When Se on Te's site in BiSiTe3 in P-31m (in the growth that favours it most) is calculated with r²SCAN+rVV10 with HSE06 band edges, the formation energy with Fermi level in mid gap is 0.07 eV.